First-principles data

formula	system	functional	remark	shortest F(adsorbate)-Mo(surface) bond length [Å]
SiMe3F adsorbed on bare Mo(110)	molecular adsorption, coverage 0.89 nm⁻²	rev-vdW-DF2	at best metastable, as a reacted form is lower in r2SCAN+rVV10	2.37